We ran r2SCAN meta-GGA on In4Ga2P5As [P3m1, #156] and found that its volume is 24.3 A^3/atom.
We ran DFT (PBEsol) on La4AgZn2Al [C2/m, #12] (C2/m configuration) and found that its volume is 25.8 A^3/atom.